DFT results

| formula | symmetry | case | method | remark | result |
|---|---|---|---|---|---|
| NbWMo2Se8 | Pmm2 | -1.6% biaxial strain in the (010) plane | GFN1-xTB (tight binding) | - | calculated band gap 0.0 eV |
| calcite-type sodium nitrate | - | +1.5% isotropic strain within the (11-20) plane | HSE06@PBE | - | calculated smallest direct gap 5.388 eV |
| NaLi3H8N4 | C2 | external pressure of 1.5 GPa | PBEsol | without LO-TO splitting | highest zone-center phonon frequency 3400 cm⁻¹ |
| K2AuAs | Cmcm | -1% biaxial strain in the (001) plane | PET-MAD-S 1.6 (machine-learned potential) | - | volume 29 Å³ per atom |
| CdGeN2 (cadmium germanium nitride) | R3m | - | PET-OMAD-S (machine-learned potential) | - | elastic constant C44 42.01 GPa |
| Cd2ZnS3 | Imm2 | - | Stillinger-Weber (force field) | - | volume 23 Å³ per atom |
| GeSb2Se2Te2 | I-4m2 | - | SevenNet-0 (machine-learned potential) | - | volume 29 Å³ per atom |
| Sc2AlP3 | P-6m2 | - | PW91 | - | density of states within about 0.2 eV of the Fermi level 0.183 states/eV per atom |